Calculated properties

crystal  method  log₁₀ of contact resistivity ρc in Ω-cm²
P for Si in plane 4 (site 1, with 2 Ge and 2 Si as neighbours) at a contact of amorphous Ti0.62(Si,Ge)0.38 on Si0.5Ge0.5, sample 1  a tunnelling model on r²SCAN (VASP, unrelaxed)  -9.49
In dopant occupying Si site 4 in plane 2 of an amorphous Ti0.50Si0.50 contact to Si (1 Ti and 4 Si nearest neighbors, sample 19)  a tunnelling model on HSE06+SOC  -9.05